First-principles data

Calculations on B19 TiAu (Pmma) with HSE yield a net moment of 0.66 μB per atom.

With DFT-LDA, we obtain for Ba2Co3Rh3Pb4 (P6/mmm) (superlattice with a 2 + 2 repeat) a net moment of 0.09 μB per atom.

Calculations on Pd2Pt2CoNi (P4mm) (superlattice with a 1 + 1 repeat) with OFR2 yield a net moment of 0.70 μB per atom.

Calculations on CrWMn2O8 (C2/m) (superlattice with a 2 + 2 repeat) with r²SCAN+rVV10 yield a net moment of 0.83 μB per atom.

Calculations on AmOCl (americium(III) oxychloride) (P4/nmm) with LDA+U yield a net moment of 2.00 μB per atom.

With DFT-LDA, we obtain for CoAu2Ni2 (I4mm) a net moment of 0.51 μB per atom.

With BEEF-vdW, we obtain for Fe2GaGe (Fm-3m) a net moment of 0.02 μB per atom.

With rVV10, we obtain for MnCoSi (Pnma) a net moment of 1.03 μB per atom.